Calculated properties

We ran HISS on F on O's site next to a vacancy of Zn in wurtzite ZnO [P63mc] (net spin 1 μB at charge 0 and 0 μB at charge -1) and found that its mass-weighted displacement ΔQ between the charge states (0/-1) is 2.71 amu^½ Å and its largest displacement of an atom between the charge states (0/-1) is 0.18 Å.